At the r²SCAN+rVV10 level, the etch step (*Si)2(*SiH)Si• + Br2(g) → (*Si)2(*SiH)SiBr + Br(g) (the dangling bond taking Br from Br2) on Si(100)-(2×1), with one H on each dimer atom (1.18 nm² cell) (remark: not checked against measurements) shows a desorption energy of the gas-phase product of 0.57 eV.
At the HSE06 level, Sc on Si's site next to a vacancy of C in 4H-SiC (space group P63mc) (on the hexagonal site of C and the quasi-cubic site of Si, net spin 0 μB at charge +1 and 1 μB at charge 0) shows a (0/1+) level relative to the valence band maximum of 1.54 eV and a (0/1+) level's depth below the conduction band minimum of 1.60 eV.
At the r2SCAN level, a-In-Mg-O (In:Mg = 5:1) containing an H_i defect (charge +1 (hydroxyl), O–Mg bond length 2.17 Å, O–In 2.24 and 2.25 Å, H to next O 1.79 Å) (remark: a learned potential made the glass; this method's wavenumbers just missed their lab check) shows an O-H stretching mode frequency (harmonic) of 3142 1/cm, an O–H bond distance of 0.995 Å and a Q_B(H) of 0.61 e.
At the r²SCAN+rVV10 level, polar orthorhombic (Pca21) ZrO2 ((101) film at 0% biaxial strain, uniform polarization reversal through the tetragonal structure) shows a V_TS per cation of 33.89 Å³ and a calculated E_g (at the transition state) of 4.71 eV.
According to HISS, B_N in cubic boron nitride (space group F-43m, cubic) (spin magnetic moments of 2 and 1 μB in charge states 0 and -1, respectively) (remark: the spin is unsure; such values missed their lab check) has a PL FWHM (0 K, electron capture, initial charge 0) of 0.77 eV and a photoluminescence linewidth at 0 K for recombination of a valence-band hole with the defect in charge state -1 of 0.72 eV.
At the PBEsol ΔSCF on r²SCAN+rVV10 geometries level, a surface Ta atom (bonded to 5 N, and to C of the adsorbate; 0.5 Å below the adsorbate-free surface's top heavy atom) beside intact adsorbed acetone on bare cubic TaN(100), distorted (coverage 0.65 per nm²) (remark: its lab check passed, but had no case like this; the thin slab distorts; the surface is metastable, as it has a lower form; the slab is probably too thin, so it may be 0.4 eV off; its calibration, in a metal, may not carry over) shows a Ta 4f7/2 binding energy (referenced to the Fermi level, calibrated to one measured line) of 23.37 eV.
According to r²SCAN+rVV10, the reaction O-H* + O-ZnEt* → (O)2Zn* + C2H6 (later ligand exchange; following O-H* + ZnEt2 → O-ZnEt* + C2H6; the grafted Zn is bonded to one O and two OH of the surface) on hydroxylated β-Ga2O3(010) with a terminal-OH coverage of 5.8 per nm² and a bridging-OH coverage of 5.8 per nm² (1.37 nm² slab cell) has a zero-point vibrational energy correction to the barrier height of -0.12 eV and a zero-point correction to ΔE_rxn, to the separated products of -0.02 eV.
According to r²SCAN ΔSCF on r²SCAN+rVV10 geometries, a C atom (bonded to 2 O and C, and to O of the surface) of intact adsorbed acetic acid on hydroxylated hexagonal La2O3(0001) surface at a coverage of 10.0 OH nm⁻² (surface coverage 0.83 nm⁻²) (remark: not checked against measurements; one of several forms of this termination; the surface is metastable, as it has a lower form; at best metastable, as a reacted form is lower; a bond of the surface opens; a little less sure, as it converged slowly) has a C 1s XPS chemical shift referenced to the C atom bonded to C and 2 O in the free AcOH molecule of -2.68 eV and a C 1s BE shift due to final-state effects (ref. C bound to 2 O and C in AcOH vapour) of -1.94 eV.
According to PBE0-D3(BJ) on r²SCAN+rVV10 geometries, the reaction Si-Si + HBr → Si-Br + H-Si of one molecule with one Si-Si bond in amorphous H12Si108 (a-Si:H, 10 at.% H) (one 2.29 Å bond taken as representative, with the attacked Si bonded to 1 H and 3 Si and the leaving Si bonded to 4 Si at angles of 103°, 113° and 123° to the bond) (remark: a learned potential made the glass; the attacked bond doesn't fully break) has a calculated supercell bandgap at the Γ point in the transition state of 2.17 eV and a calculated zone-center band gap of the reacted supercell of 2.11 eV.
According to HSE06 on r²SCAN geometries, an In atom (neighbours O at 2.07, 2.15, 2.17, 2.17 and 2.24 Å; nearest metal Zn at 2.85 Å; 4.38 Å from the defect) at an O vacancy with one H 2.0 Å away (charge 0; as H on metal; the missing O was bonded to 2 In and 2 Zn; the metals nearest to the vacant site are Zn at 1.9 Å, In at 2.0 Å, In at 2.2 Å, Zn at 3.0 Å and Zn at 3.3 Å) in amorphous In-Zn oxide (In:Zn = 1:2) (remark: not checked against measurements; a learned potential made the glass; it may ionize in a larger cell; this method's Ga and In couplings were 30 to 70% too small in two measured radicals; the isotropic part lacks core polarization; this form is never the stable one in HSE06) has an a_iso(¹¹⁵In) of 34.2 MHz, a ¹¹⁵In hyperfine coupling tensor principal component (smallest in magnitude) of 33.1 MHz, a principal value of A(¹¹⁵In) with the second-largest magnitude of 33.3 MHz and an A_max(¹¹⁵In) (hyperfine principal value of largest magnitude) of 36.2 MHz.
According to r²SCAN+rVV10 on rescaled rev-vdW-DF2 geometries, a single As-for-Ti substitution 0.2 Å under the mixed Si–Ti termination of Ti5Si3(0001) (remark: the same calculation in rev-vdW-DF2 missed its lab check on pure metals; the slab may have a lower magnetic state; a whole plane shifted sideways, so it may depend on the slab's size) has a formation energy of substitutional As at the Ti site relative to AsH3(g) − 3/2 H2(g) and Ti(s) of -0.54 eV and an energy of segregation from the corresponding site 5.1 Å deep to this site (negative if favorable) of -1.83 eV.
At the PBEsol + defect scattering theory level, Al on Si's site near Si on Co's site in cubic cobalt disilicide (space group Fm-3m, cubic) (remark: not checked against measurements) shows a dilute-limit defect resistivity per at.% of 7.04 μΩ cm per at.%.
At the DD-PBE0 on r²SCAN geometries level, an excess Mn atom in non-crystalline HfSiO4 (charge state +3, E_F at midgap, averaged over the lowest-energy site of each cell) (remark: not checked against measurements; a learned potential made the glass) shows an E_sol (ref. free Mn atom) of -2.44 eV.
According to HISS, Si on Al's site next to a vacancy of Al in wurtzite AlN (space group P63mc) (net spin 3 μB at charge +1 and 2 μB at charge 0) (remark: the spin is unsure; from an extrapolated curve; such barriers missed their lab check, and real ones can be far lower) has a classical h⁺ capture barrier (CCD curve crossing, q_initial = 0) of 0.38 eV.
At the r2SCAN level, Zr_Sc in cubic scandium(III) oxide (space group Ia-3, cubic) (Sc sublattice position coordinated by 6 O atoms, mean separation 2.12 Å, total spin magnetization 1 μB (charge state 0), 0 μB (charge state -1)) (remark: one charge is never the lowest (negative U)) shows a configuration-coordinate difference ΔQ between the q = 0 and q = -1 equilibrium geometries of 1.89 amu^½ Å and a largest atom displacement on changing charge state, 0/-1 of 0.12 Å.
According to rev-vdW-DF2, the band of the Zn-S stretch of SH bonded to Hf and Zn (mixed with the antisymmetric Hf-Cl stretch of Cl bonded to Hf; 2 modes per cell) at the reacting site after the step S-H* + HfCl4 → S-HfCl3* + HCl on zinc-blende ZnS(110), with one H2S for each top Zn, a third of them split into SH and H (1.2 nm² cell) (remark: not checked against measurements; the product may have lower forms) has an infrared intensity per cell for polarization perpendicular to the surface of 27 km/mol.